Simulation summary

Q: What does PW6B95-D3(BJ)//ωB97X-D3(BJ) give for the entrance complex for the Rh(PF₃)₄ + H₂O abstraction channel of the gas-phase RhH(PF₃)₄ + OH reaction (doublet state) (remark: not checked against measurements)?
A: The relative enthalpy at 298 K (vs. separated reactants) is -6.6 kJ mol⁻¹.

Task: estimate the r2SCAN+rVV10 result for a vacuum-separated HfO₂ (111) slab containing 6 cation planes and constructed from the non-centrosymmetric orthorhombic structure (space group Pca2_1) (polar axis c, with 1 × (OH⁻ added on the positive face and H⁺ added on the negative face), doped with 1 Al for Hf and 1 interstitial H per 45 Å² cell, dopants in the middle layers) (remark: not checked against measurements).
Answer: mean Δ bond vector, doped vs undoped, cation layer 1 from the positive end of the polarization 0.02 Å, mean Δ bond vector, doped vs undoped, cation layer 2 from the positive end of the polarization 0.03 Å, mean Δ bond vector, doped vs undoped, cation layer 3 from the positive end of the polarization 0.11 Å, mean Δ bond vector, doped vs undoped, cation layer 4 from the positive end of the polarization 0.23 Å, mean Δ bond vector, doped vs undoped, cation layer 5 from the positive end of the polarization 0.06 Å and mean Δ bond vector, doped vs undoped, cation layer 6 from the positive end of the polarization 0.01 Å

Task: estimate the r2SCAN meta-GGA result for an O atom (bonded to 2 Ga and 1 Zn; 3.99 Å from the defect) at interstitial H (charge -1; as H on metal; nearest metals Zn at 1.6 Å, Zn at 1.8 Å, Ga at 3.2 Å, Ga at 3.4 Å and Zn at 3.5 Å) in amorphous ternary oxide containing gallium and zinc in a mole ratio of 1 to 2 (remark: such values missed their lab check; a learned potential made the glass; usually not the lowest form at this charge; includes a lasting rearrangement of the glass).
Answer: C_Q(¹⁷O) 6.24 MHz and electric-field-gradient (EFG) asymmetry η 0.48

Q: What does r2SCAN meta-GGA give for an added Rh atom in a-Y₂Si₂O₇ (q = +3, midgap Fermi level, mean over the most stable site in each supercell) (remark: not checked against measurements; a learned potential made the glass)?
A: The solution energy relative to bulk Rh is 4.52 eV and the solution energy relative to a free rhodium atom is -0.89 eV.

Q: What does HISS give for a Si dangling bond (backed by three O) with added SH near the interface of nitrided SiO2 on Si(001) (d_int = 5.9 Å (in a-SiO₂, from interface #1)) (remark: one site in one model; the site was built around H, so may be tight; a lower structure may be missing; not checked against measurements)?
A: The energy released on binding a free SH radical (positive if bound), charge 0 throughout is 2.37 eV, the E_bind (> 0 for bound) with respect to free SH•, EF at VBM(Si) is 1.99 eV, the SH-radical binding energy, positive if bound, Fermi level at the gap center of Si is 2.37 eV and the SH-radical binding energy, positive if bound, Fermi level at the conduction-band bottom of Si is 2.37 eV.

Q: What does rev-vdW-DF2 give for the transfer of one chlorine atom from AlCl₃* to the surface, leaving AlCl₂*, on IrAl(110) (Al/Ir-terminated, 2.9 preadsorbed CH₂CHCH₂/nm²) (A = 1.02 nm²) (remark: the saddle has no imaginary mode on a rigid slab)?
A: The Al–Cl distance in the transition state, breaking bond is 3.52 Å, the net atomic Bader charges summed over the adsorbate in the transition state is -0.02 e and the ΔZPE‡ (forward) is -0.01 eV.

Task: estimate the PBE0-D3(BJ)//ωB97X-D3(BJ) result for the gas-phase conversion of TaF₅ to Ta(CH₃CH₂O)F₄ via protonolysis by CH₃CH₂OH with release of HF (remark: the same calculation in ωB97M-V missed its lab check on transition metals' reaction enthalpies).
Answer: 298 K reaction enthalpy 3.0 kJ mol⁻¹

Task: estimate the PBEsol ΔSCF on r2SCAN geometries result for a lanthanum–yttrium defect pair (La(Hf)–Y(Hf)) in hafnium zirconate (space group #7) (polar orthorhombic phase, Hf and Zr in alternate (001) planes, charge 0, atom: Y with 8 O at 2.10 to 2.60 Å, part of the defect) (remark: such values missed their lab check, which had only other elements).
Answer: Y 3d BE shift referenced to the yttrium-on-hafnium defect with charge -1 0.20 eV

Q: What does r2SCAN meta-GGA give for a silicon–vacancy defect pair (Si(In)–V(In)) in CuAu-type InGaAs₂ (In and Ga in alternate (001) planes (the real alloy is mostly random), charge -2, Cs symmetry, local vibrational mode: the 3rd highest of 3)?
A: The vibrational frequency in the harmonic approximation is 335 1/cm, the vibrational wavenumber in the harmonic approximation using a cell with 64 sites and a single k point is 334 1/cm and the harmonic frequency with the defect's ²⁸Si replaced by ³⁰Si is 326 1/cm.

Q: What does ωB97M-V/C-PCM//B3LYP-D4 give for the aqueous etch step in which OH⁻ breaks the Si-O bond of the Sn-silicate cluster SiF₃-OSn(OH)₃ (3 additional explicit H₂O, etchant at 1 mol L⁻¹, associative reaction path) (remark: this method missed its lab check; the metal has fewer neighbors than in many solids, so may react far more easily than its film; the metal may hold too few waters; forms with a further bridge, which can be much lower, were left out)?
A: The ΔG‡ at 25 °C (maximum rise in G from the reactants or any prior minimum) is 40.0 kJ mol⁻¹ and the log10 of the reaction rate per bond in 1/s from the Eyring equation at 25 °C with 1 M etchant is 5.8.

Task: estimate the r2SCAN with HSE06 band edges + a hydrogenic model with r2SCAN's band mass result for silver at an interstitial site in zinc-blende aluminum monophosphide (space group #216) (dopant-favourable growth limit, μ_Ag − μ_Ag(elemental) = 0 eV) (remark: a lower state may be missing; not checked against measurements).
Answer: defect formation energy ΔHD,q (q = 0, EF = EV) 3.07 eV

Task: estimate the rev-vdW-DF2 result for the reaction AlCl3* → AlCl2* + Cl* on Al-terminated γ-TiAl(110) precovered with 8.8 Cl per nm² (A = 1.37 nm²) (remark: this method missed its lab check on clean surfaces' barriers; the surface itself rearranges; the layer rearranges into a higher form than its reference, and a lower one may exist; an adsorbed state may be short-lived; the layer has a lower arrangement that the search missed; the search may have missed a lower arrangement of the layer; may include a further rebuilding of the surface; the layer is metastable; only an estimate, as no saddle converged).
Answer: ETS − EIS, with the adsorbed reactant as initial state 1.18 eV

Task: estimate the r2SCAN meta-GGA result for the interstitial-interstitial C–N complex in elemental rhodium (space group #225) (108-site supercell, C–N distance 2.88 Å, 2 shared host neighbors, C coordinated by 6 Rh and N by 6 Rh) (remark: not checked against measurements).
Answer: E_bind (> 0 attractive, < 0 repulsive) -0.201 eV

Task: estimate the HSE06 + one-dimensional multiphonon theory result for a silicon–vacancy defect pair (Si(Hf)–V(O)) in monoclinic hafnium(IV) oxide (3-coordinate O site, mean O–Hf bond length 2.08 Å, spin-only moments 0 μB (charge 0) and 1 μB (charge -1)) (remark: one vibration describes it poorly; from an extrapolated curve; near or past the s-wave limit, so it only shows fast capture; such values missed their lab check badly, and real capture can be far faster).
Answer: electron trapping cross-section at 300 K, direct multiphonon mechanism, trap charge 0 before capture 1.1e-14 cm², electron trapping cross-section at 150 K, direct multiphonon mechanism, trap charge 0 before capture 1.1e-14 cm², electron trapping cross-section at 450 K, direct multiphonon mechanism, trap charge 0 before capture 1.2e-14 cm², electron trapping coefficient at 300 K via direct multiphonon emission, trap charge state 0 prior to capture 1.1e-07 cm³/s and local Arrhenius activation energy of the electron-capture cross-section σn at about 300 K, trap charge 0 before capture 0.00 eV

Q: What does TASK on r2SCAN geometries give for cubic SrTiO3 (Pm-3m) with Mo on 12.5% of the Ti sites (2.1×10²¹ cm⁻³) (periodic array of neutral dopants, at the undoped r2SCAN lattice, no spin-orbit coupling) (remark: not checked against measurements; its carriers are neither clearly free nor bound)?
A: The shift due to doping of the lowest-energy minority-spin level arising from the splitting of the valence band maximum (VBM) is -0.237 eV, the minority-spin spectral weight carried by the lowest level arising from the splitting of the valence band maximum (VBM) is 22 %, the doping-induced shift of the second-lowest level of the split valence band edge (minority spin) is -0.088 eV and the host VBM character of the second-lowest VBM-derived minority-spin level is 78 %.

Q: What does HSE06 ΔSCF on r2SCAN+rVV10 geometries give for a surface O atom (bonded to Si, and to Si of the adsorbate; 0.1 Å above the adsorbate-free surface's top heavy atom) beside the adsorbed product of the step O-SiH(NMe2)2* + H2O2 → O-Si(NMe2)2(OH)* + H2O (earlier: SiH(NMe2)3 binds at O-H and loses NMe2 as HNMe2) on α-cristobalite SiO₂(101) surface with 4.9 single silanol groups per nm² (at a coverage of 0.61/nm²) (remark: its lab check passed, but had no case like this; the product may have lower forms)?
A: The O 1s core ionization energy (relative to the vacuum level of the surface with no adsorbate, calibrated using one experimental peak) is 537.83 eV and the O 1s relative binding energy (substrate line set to zero) is -0.12 eV.

Task: estimate the HSE06 hybrid DFT result for an aluminum–nitrogen defect pair (Al(Ge)–N(O)) in α-quartz germanium(IV) oxide (space group #152) (lowest formation energy configuration for each q) (remark: not checked against measurements).
Answer: Ω_rel at q = 0 10.2 Å^3

Task: estimate the harmonic transition-state theory on r2SCAN+rVV10//rev-vdW-DF2 result for H loss from adsorbed SiH₂Cl₂ to give SiHCl₂* and H* on the Co/Si termination of CoSi(100) after preadsorption of 8.5 Cl atoms nm⁻² (A = 1.17 nm²) (remark: the same calculation in rev-vdW-DF2 missed its lab check on clean surfaces' barriers; the surface itself rearranges; it may split as it lands; the energy of spin polarization is rev-vdW-DF2's; getting through the layer probably has a higher barrier; the slab's lower magnetic state isn't used).
Answer: log10(kf/s⁻¹) at 200 °C 3.1, log10(kf/s⁻¹) at 300 °C 4.6 and log10(kf/s⁻¹) at 400 °C 5.6

Task: estimate the LAK ΔSCF on r2SCAN geometries result for an O atom (neighbours Ga at 1.86 Å (which has 4 O), Zn at 1.91 Å (4 O), Zn at 1.91 Å (4 O); 2.39 Å from the defect) at an O vacancy holding one H (charge +1; as H on metal; the missing O was bonded to 2 Ga and 2 Zn; nearest metals Zn at 1.9 Å, Ga at 1.9 Å, Zn at 2.4 Å, Ga at 2.4 Å and Zn at 3.4 Å) in amorphous ternary oxide containing gallium and zinc in a mole ratio of 2 to 1 (remark: not checked against measurements; a learned potential made the glass; without the cell's charged background, about 0.2 eV higher per unit of positive charge).
Answer: O 1s BE shift vs. mean O BE of the defect-free film -0.36 eV

Task: estimate the optB88-vdW//rev-vdW-DF2 result for CH₂CHCHC* → CHCHCHC* + H* on the Ni/Si-terminated NiSi(010) surface (lattice parameters b < a < c) (remark: the same calculation in rev-vdW-DF2 missed its lab check).
Answer: ETS − EIS, with the adsorbed reactant as initial state 0.94 eV

Task: estimate the HSE06 on r2SCAN geometries result for N substituting for O at a mixed (a+c) threading dislocation in zinc monoxide (space group #186) (1/3⟨11-23⟩(1-100) slip system, dislocation line along [0001], lowest-energy core configuration found, 1 defect per 10.4 Å of dislocation length) (remark: the same calculation in r2SCAN missed its lab check in Si; the core shifts or is rebuilt, so it depends on the defects' spacing; may not be converged with the cell's size).
Answer: binding energy to the dislocation (positive = attractive) for a mid-gap Fermi level, charge state +2 at the core and 0 in the bulk 0.97 eV, dislocation binding energy of the defect with charge 0, positive if attractive 0.73 eV and dislocation binding energy of the defect with charge -1, positive if attractive 0.34 eV

Task: estimate the DD-PBE0 on HSE06 geometries result for Al on Mg's site next to Sc on Mg's site in MgO (space group Fm-3m) (charge +1, spin 1/2, about C2v symmetry, nucleus: Sc with 6 O at 2.13 to 2.20 Å, part of the defect and with the most spin).
Answer: local spin population from Voronoi analysis 0.720 electrons

Q: What does optB88-vdW//rev-vdW-DF2 give for SiH₃ on Si-terminated tetragonal MoSi₂(112) in the presence of preadsorbed chlorine (4.8 × 10¹⁴ atoms/cm²) (A = 1.24 nm²) (remark: the same calculation in rev-vdW-DF2 missed its lab check on clean surfaces; the surface itself rearranges; the layer rearranges into a higher form than its reference, and a lower one may exist)?
A: The formation energy with SiH₄(g) and H₂(g) as reference states is -0.37 eV and the adsorption energy penalty vs. the clean surface (positive = weaker binding) is 0.43 eV.

Q: What does HSE06 ΔSCF on r2SCAN geometries give for Au on Ti's site in tetragonal SrTiO3 (space group I4/mcm) (charge -1, atom: O with 1 Ti at 1.95 Å, 1 Au at 2.01 Å and 4 Sr at 2.59 to 2.98 Å, 2.0 Å from the defect) (remark: such values missed their lab check)?
A: The O 1s core-level shift relative to the same site in the perfect crystal is 0.33 eV and the ΔEB(O 1s) relative to the perfect-crystal O site average is 0.33 eV.